- cubic Y2O3 [Ia-3], F on O's site next to Hf on Y's site, charge -2, spin 1, on the Y site with 6 O at a mean 2.28 Å, about C1 symmetry, nucleus: Y with 6 O at 2.24 to 2.39 Å, 3.79 Å from the atom with the most spin: DD-PBE0 on HSE06 geometries (remark: hardly checked against measurements for such a metal; the orbital term is left out, and may be large; the isotropic part lacks core polarization) ⁸⁹Y isotropic hyperfine coupling constant -11.3 MHz, anisotropic ⁸⁹Y hyperfine parameter b (A∥ = a + 2b) -1.52 MHz